- trigonal SrZn₂N₂ [P-3m1, no. 164], (10-11) slab: r²SCAN γ_surf 0.71 J/m^2
- RaSrTi2O6 [I4mm]: HSE calculated Eg (direct) 3.36 eV
- monoclinic BaSrCoN₂ [C2/m, no. 12], temperature: 300: Boltzmann equation in the hybrid HSE06 (remark: without scattering by spins, k-mesh untested) average lattice thermal conductivity at room temperature from the Boltzmann transport equation (HSE06) 3.38 W m⁻¹ K⁻¹, lowest principal lattice thermal conductivity (LTC) at room temperature from an HSE06 phonon BTE calculation 2.56 W m⁻¹ K⁻¹, lattice thermal conductivity anisotropy ratio κ_max/κ_min at room temperature (BTE, HSE06) 1.60
- orthorhombic BaAu₂SiS₄ [I222, no. 23]: HSE magnetization M 0.00 Bohr magnetons per atom
- ilmenite-type sodium metaniobate: PBEsol, with HSE06's band energies hole mobility weighted by the density-of-states effective mass to the power 3/2 110 cm²/Vs, basal-plane hole mobility (tetragonal, trigonal or hexagonal crystal) 3 cm²/Vs
- La3Te2S [P-3m1]: r²SCAN+rVV10, from the optical spectrum Drude plasma frequency 3.75 eV
- Cd(VO)2(PO4)2 [Fdd2], temperature: 300, grain: 50, mass of: Cd, mass: 40.1: Boltzmann equation in the hybrid HSE06, with Cd's mass set to 40.1 average fractional linewidth Γ/ω at room temperature from the HSE06 phonon BTE with a fictitious mass for one atomic species 5.29 %, coherence fraction κC/κL at room temperature (HSE06 phonon BTE, one element's mass changed) 42.34 %, relative contribution of four-phonon processes to the scattering of heat-carrying modes at room temperature, from the HSE06 Boltzmann transport equation with the atomic mass of one element modified 30.7 %, Λ50% of κL accumulation (300 K, BTE, HSE06, one element's mass changed) 2.0 nm
- Na3TiF6 [P21/c]: r²SCAN+U (remark: without LO-TO splitting) highest phonon wavenumber at q = 0 (without LO–TO splitting) 535 cm⁻¹
- MgNi3Si2 [P63/mmc]: GGA-PBEsol formation enthalpy -0.55 eV/atom
- monoclinic AuGaTeSe [Cc, no. 9]: perturbation theory (r²SCAN) AMSET input high-frequency relative permittivity 9.5
- milotaite (PdSbSe), element: Sb: r²SCAN, calibrated ¹²¹Sb Mössbauer isomer shift -2.44 mm/s
- Li3Fe5Cr10O24 [Cm]: r²SCAN+U G-modulus 77 GPa, Young's modulus (Y) 202 GPa
- cubic ScTi₃N₄ [Pm-3m, no. 221]: r²SCAN with the coupling to phonons linear specific heat coefficient at the r2SCAN level 11.87 mJ/(mol K²)
- triclinic Ca₃Al₃N₅ [P-1, no. 2]: G0W0 from r²SCAN calculated Eg^dir (G0W0+SOC) 4.43 eV, calculated minimum direct gap minus fundamental gap from G0W0 with spin-orbit coupling 0.12 eV
- hexagonal V₅Ge₃ [P6₃/mcm, no. 193]: r²SCAN calculated band gap 0.00 eV [experiment: V5Ge3 (I4/mcm): band gap 0 eV (metallic, no gap)]
- trigonal Cu₃In₂ [P-3m1, no. 164]: r²SCAN average volume per atom 16.6 Å^3/atom